Simulation summary

DFT-r2SCAN predicts that Va_C (q = 0) (site 2 of 2) in C6Nb2Ta3V (C2/m) (36-atom simulation cell) has an average outward displacement of the defect's nearest neighbors of 0.109 Å and a max. displacement of host atoms of 0.198 Å.

DFT-r2SCAN predicts that B_C (site 5 of 5) in CSi (P3m1) (sublattice concentration 1/20) (remark: doubtful) has a ΔE_sub of 2.35 eV.

DFT-PBEsol predicts that a neutral Zn-on-Mg antisite (4-fold site) in Mg5Zn4Al4 (P-1) (26-atom cell, from the pure elements) has an E_f of 0.05 eV.

r2SCAN+D3(BJ) gives a (010)-oriented BaO3 surface (Aea2) (10.7 Å thick) an electron affinity χ of 1.61 eV.

optB86b-vdW gives H_i (q = 0) in Hf2S10TaZr2 (P-3m1) (45-atom simulation cell) a N(E) within ~0.4 eV of E_F of 0.301 states/eV per atom.

DFT-HSE06 gives Mg substituting for In in PdCu4In (F-43m) (1 in 4) a ΔE_sub of -0.24 eV.

DFT-r2SCAN gives the (010) surface of W2MoVO8 (Cmm2) (10.2 Å film) an electron work function of 5.46 eV.

vdW-DF-cx gives a (110)-oriented L21 AlPd2Sc surface (4.5 Å thick) a N(E) within ~0.2 eV of E_F of 0.563 states/eV per atom.